DFT results

Crystal, Space group, Theory, "Theoretical Hubbard-I band gap, where it vanishes or is determined by a 4f level [eV]"
cubic neodymium osmium germanide Nd3Os4Ge13, "Pm-3n, No. 223", PBEsol with Hubbard-I f levels, 0.00